Calculated properties

compound & space group & system & theory & result \\
\hline
Ba2SrAg & R3m & (11-20) surface, 6.8 Å film & r²SCAN+D3(BJ)-ATM & DOS near E$_F$ (about ±0.2 eV) 1.380 states/eV per atom \\
GaIn$_3$Te$_3$S & Cm & point defect $\mathrm{Ga_{S}}^{×}$, 32-atom cell, μ$_i$ = μ$_i$(pure element) & r²SCAN & defect formation enthalpy ΔH$_f$ 1.53 eV \\
(110)-oriented In$_4$Pd$_5$Hf surface & P4/mmm & 4.7-Å-thick slab & HISS & calculated VBM–CBM gap 0.00 eV \\
PtRhRu$_2$ & P4mm & point defect $\mathrm{Pt_{Rh}}^{×}$, 32-site supercell & r²SCAN & average displacement of first-nearest-neighbor atoms away from the defect site 0.018 Å; largest atomic shift in the host crystal 0.027 Å \\